Computed values

- IrCoNi2Al4 [I4mm, #107], neutral Al vacancy (VAl) (site 1 of 2), 32-atom cell, from the pure elements: MACE-MPA-0 (machine-learned potential) formation energy 2.53 eV
- PdNiIn3 [P-3m1], (10-10) surface, 15.4 Å film: r2SCAN mean distance to the nearest neighbour 2.631 Å, distance between the film's outermost nuclei 14.31 Å, shortest distance between two atoms 2.499 Å
- Ag3PSe4 [P-43n, #218]: MS-PBEl calculated widest gap near the Fermi level 0.274 eV, calculated gap between filled and empty levels 0.274 eV
- Au3Ag [Pmm2, #25], neutral Au-on-Ag antisite defect (AuAg), 32-atom cell: SCAN density of states within about 0.4 eV of the Fermi level 0.266 states/eV per atom
- (001) IrAl3 surface [Cmcm, #63], 8.4 Å film: PBEsol work function 4.24 eV
- ordered Sn0.5Ge0.5 [P-1, #2], In substituting for Sn (InSn) (site 2 of 3), 1 in 12: HSEsol density of states within about 0.4 eV of the Fermi level 0.160 states/eV per atom
- Li5ReO6 [C2/m, #12], Pb substituting for Li (PbLi) (site 1 of 3), 1 in 20: r²SCAN+rVV10 net spin moment of the cell 1 μB, largest spin moment on one atom 0.249 μB
- Rb2BaCd2Se4 [C2/m, #12]: PET-MAD-S 1.6 (machine-learned potential) formation energy -1.38 eV per atom